When Pd8CuCo in Cmmm is calculated with EAM (force field), the lowest q = 0 optical phonon frequency ν_opt (minus sign if imaginary) is 83.58 cm⁻¹.
When Zn4SSeTe2 in Cm is calculated with Stillinger-Weber (force field), the lowest q = 0 optical phonon frequency ν_opt (minus sign if imaginary) is 78.92 cm⁻¹.